Simulation summary

Crystal; Symmetry; System; Theory; Remark; Result
Zr2Ti2Ru3N7; R3m; -1% biaxial strain in the (0001) plane; r²SCAN; -; "electronic density of states near the Fermi level (within about 0.4 eV) 0.322 states/eV per atom; strain energy 3.551 meV per atom; mean biaxial stress (tension positive) -5.175 GPa"
ordered Mg₀.₂₅Cd₀.₇₅O; Cmmm; Immm-ordered; PBEsol+D3(BJ); -; calculated Eg 0.00 eV
Nb₂Pd₇; C2/m; -; r²SCAN; -; mean atomic volume 15.7 Å^3/atom
Ba₂IrCuCd₄; Amm2; -; PET-MAD-S 1.6 (machine-learned potential); -; ΔHf -0.24 eV/atom
Ba₂HfBiO₆; P1̄; -2.4% biaxial strain parallel to (010); MACE-MPA-0 (machine-learned potential); -; mean atomic volume 15.6 Å^3/atom
Pb₂SnHg₂Te₅; R3m; -; r²SCAN; -; "lattice parameter a 4.474 Å; c-axis length 54.77 Å; mass density 8.249 g/cm3; mean nearest-neighbor separation 3.123 Å"
Sr₃Ru₂S₇; I4/mmm; -; MACE-MPA-0 (machine-learned potential); -; mean atomic volume 21.7 Å^3/atom
AgFeSnSe4; Imma; +1% biaxial strain in the (001) plane; HSE06; -; largest local magnetic moment (spin contribution) 1.376 μB
Mg₇Sn; Fm3̄m; (001) plane strained biaxially by +3%, remaining dimensions unchanged; HSE06; -; electronic density of states near the Fermi level (within about 0.2 eV) 0.311 states/eV per atom
Hf3FeIr2; P4/mmm; +1.2% biaxial strain in the (001) plane; LDA; doubtful; magnetization M 0.15 μB per atom
LaIr₂GaSi; I4mm; -; PBEsol; without LO-TO splitting; highest-frequency Γ mode without LO–TO splitting 378 cm^-1
Pt₆Mn₅Cu; C2/m; -; PBEsol; not the ground state; softest optical mode frequency at q = 0 (negative if unstable) 62.45 cm^-1